Simulation summary

| compound | method | remark | result |
|---|---|---|---|
| surface reaction cyclo[C(CH2CH3)(SiI3)CHCHCHCH](ads) → EtCp(ads) + SiI3(ads) on CoSi2(111) with Si termination | harmonic transition-state theory on rev-vdW-DF2 | this method missed its lab check on barriers | lg(k_fwd/s⁻¹) at 200 °C 4.3; lg(k_fwd/s⁻¹) at 300 °C 5.7; lg(k_fwd/s⁻¹) at 400 °C 6.7; log10 of the reverse rate constant in s⁻¹ at 300 °C, per site at unit coverages -6.5; log10 of the reaction probability per incident gas molecule at 300 °C -6.2 |
| gas-phase reaction TiCl4(OH2) → TiCl4 + H2O | a collision-limit estimate on PBE0-D3(BJ) | not checked against measurements; at the collision or kT/h limit | upper limit of log10 k∞ (k∞ in s⁻¹) at 200 °C 13.0 |